DFT results

Q: What does DD-r2SCAN give for Fe migration by the interstitial mechanism in HfSiO4 in I41/amd (path: the lowest for long-range travel along one line, charge 0) (remark: the supercell may bias an open shell's anisotropy; not checked against measurements)?
A: The lowest eigenvalue of the saddle-point elastic dipole tensor relative to the orientation-averaged ground state (positive for lattice expansion) is 1.1 eV, the ΔP2 (ΔP1 ≤ ΔP2 ≤ ΔP3), principal values of the saddle-point elastic dipole minus the orientation-averaged ground-state dipole, positive = expansive is 3.3 eV and the largest principal value of the saddle-point elastic dipole tensor relative to the orientationally averaged ground-state dipole tensor (positive for lattice expansion) is 4.3 eV.